compound	space group	case	theory	remark	result
β-gallium sesquioxide	-	C substitutional on O neighboring a Ge substitutional on Ga, ground-state structure at each charge state q	r2SCAN	not checked against measurements	relaxation volume ΔV_rel of the 0 charge state 3.6 Å³
hydrogen loss from adsorbed HCOOH (HCOOH* → COOH* + H*) on the Ir(211) slab carrying 1.6 preadsorbed C5H4Me groups per nm²	-	supercell area of 1.82 nm²	harmonic transition-state theory on r2SCAN+rVV10//rev-vdW-DF2	the same calculation in rev-vdW-DF2 missed its lab check on clean surfaces' barriers; any barrier to entering the layer is left out	log10 of the probability of reaction per impinging gas molecule at 300 °C, provided the layer does not block it 0.0
dissociation of adsorbed HCOOH into adsorbed HCOO and H on CH2CHCH2-precovered Rh(111) (3.0 CH2CHCH2 per nm²)	-	supercell area of 1.01 nm²	harmonic transition-state theory on r2SCAN+rVV10//rev-vdW-DF2	the same calculation in rev-vdW-DF2 missed its lab check on clean surfaces' barriers; the slab's lower magnetic state isn't used	log10 of the rate constant of the forward reaction in s⁻¹ at 200 °C 12.5; log10 of the rate constant of the forward reaction in s⁻¹ at 300 °C 12.6; log10 of the rate constant of the forward reaction in s⁻¹ at 400 °C 12.7; 300 °C reverse rate constant per site at unit coverages, log10(k/s⁻¹) 4.1
pristine TiN(100)	-	F atom (in FS; bonded to S) of reacted SF4 (split into FS (on Ti) and 3 × F (on Ti)), adsorbed at a surface density of 0.86 × 10¹⁴ per cm²	r2SCAN on r2SCAN+rVV10 geometries	other products may be lower	ground-state Bader charge of F -0.66 e; Bader charge of F with the core hole (hole charge included) 0.00 e; ΔN_Bader of the adsorbate (core-hole state minus ground state, overestimates charge transfer) 0.75
(001)-oriented polar orthorhombic Hf0.5Zr0.5O2 film (space group Pca2_1) between two short-circuited CoAl(110) electrodes	-	8 cation planes thick, ordered alloy, CsCl-type CoAl strained to fit the film, abrupt single-domain model, polarization counted from cubic fluorite, polarized from bottom to top, with one O vacancy in the outermost layer at the bottom interface, one per 79 Å², neutral cell	PBEsol with a finer k-mesh on r2SCAN+rVV10 geometries	not checked against measurements; the electrode is strained by up to 6.9%	E_f(vacancy) (vs. O2 at 0 K, uncorrected) 3.87 eV
a-In–Ga–Zn–O with cation ratio In:Ga:Zn = 5:1:6	-	O atom (bonded to 3 In; 3.99 Å from the defect) at interstitial H (charge -1; as a hydroxyl; nearest metals Zn at 2.2 Å, Zn at 2.4 Å, In at 2.5 Å, Zn at 2.7 Å and In at 2.7 Å)	r2SCAN	not checked against measurements; a learned potential made the glass; it may ionize in a larger cell; metals trap two of the electrons, and in HSE06 such forms are almost never as stable as charge +1; without the cell's charged background, about 0.2 eV higher per unit of positive charge; with the core hole its sign may differ	initial-state O 1s binding energy relative to the average for oxygen in the defect-free film -0.39 eV; initial-state ΔBE(O 1s) vs. the same atom without the defect 0.26 eV
amorphous In-Ga oxide (In:Ga = 1:5)	-	Ga atom (neighbours O at 1.77, 1.87, 1.88 and 2.06 Å; nearest metal Ga at 2.95 Å; 2.31 Å from the defect) at an O vacancy (charge +2; the missing O was bonded to 1 In and 2 Ga; nearest metals Ga at 2.1 Å, Ga at 2.3 Å, In at 2.4 Å, Ga at 3.1 Å and Ga at 3.2 Å)	HSE06 on r2SCAN geometries	such values missed their lab check; a learned potential made the glass; includes a lasting rearrangement of the glass	C_Q (e²qQ/h) of ⁷¹Ga -22.2 MHz; ηQ 0.81
CH3CH2O on the Ru(0001) surface at a hexafluoroacetylacetonate precoverage of 1.3 nm⁻²	-	1.59 nm² cell, hfac: hexafluoroacetylacetonate	RPBE//rev-vdW-DF2	the same calculation in rev-vdW-DF2 missed its lab check on clean surfaces; the clean surface's cell may differ in width	adsorption energy penalty vs. the clean surface (positive = weaker binding) -0.18 eV
monoclinic hafnium(IV) oxide	#14	N substitutional on O neighboring a Ti substitutional on Hf, charge 0, spin 1/2, on the O site with 3 Hf at a mean 2.08 Å, about C1 symmetry, nucleus: Ti with 6 O at 1.87 to 2.29 Å and 1 N at 1.95 Å, part of the defect, 1.95 Å from the atom with the most spin	DD-PBE0 on HSE06 geometries	not checked against measurements; this charge is never the stable one	nuclear quadrupole coupling constant CQ of ⁴⁷Ti -29.2 MHz
isolated F adatom on a freestanding 2H-phase MoS2 monolayer biaxially stretched by 4%	-	-	HSE06	depends on the cell's size; not checked against measurements	E^f[D^0] with F2(g) as the reservoir -0.40 eV
corundum (aluminum(III) oxide)	-	Si substitutional on Al neighboring H at an interstitial site, net magnetization 1 μB (q = +1), 0 μB (q = 0), metastable geometry for q = +1	r2SCAN	one charge is never the lowest (negative U)	generalised configuration coordinate offset ΔQ between the +1 and 0 charge states 1.81 amu^½ Å; maximum atomic displacement between charge states +1 and 0 0.49 angstrom
shorted capacitor of wurtzite Al0.67Sc0.33N (0001) on Pt(111) and under Hf-ended HfN(111)	-	8 cation planes thick, ordered alloy with zigzag chains of the rarer cation, fcc Pt and rock-salt HfN strained to fit the film, abrupt single-domain model, polarized toward the top interface, planes counted from the interface that the polarization points away from	r2SCAN+rVV10	not checked against measurements	average atoms-in-molecules (AIM) charge per cation in cation layer 7 2.22 e; average atoms-in-molecules (AIM) charge per cation in cation layer 8 1.51 e
dititanium nitride	#136	vanadium diffusing by the vacancy mechanism, occupying the Ti lattice site, associated with a missing Ti atom	optB86b-vdW on r2SCAN geometries	not checked against measurements; activation energies built on it missed their lab check	migration barrier in all three dimensions 2.77 eV; peak energy of the highest impurity–vacancy exchange step, measured from the most strongly bound impurity–vacancy pair 2.77 eV
niobium disilicide	#180	suspended 0.48 nm diameter [0001]-oriented nanowire, wire stoichiometry Nb3Si5, 8 atoms in the 1D unit cell	r2SCAN	partly reconstructed from the ideal cut; another spin state competes	DOS at EF 0.270 states/(eV atom)
gaseous TeO2(OH)2	-	name: dihydroxodioxotellurium	binary-encounter-Bethe (BEB) theory on G0W0 levels//ωB97X-D3(BJ)	not checked against measurements	electron energy at which the ionization cross section peaks 90 eV
splitting of surface-bound CH3CHCH3 into surface-bound CH3CHCH2 and one hydrogen adatom on the silicon/titanium-terminated (131) face of C54 TiSi2 (a-axis shortest, c-axis longest)	-	-	rev-vdW-DF2	not checked against measurements	ΔE of reaction with adsorbates at infinite separation 0.14 eV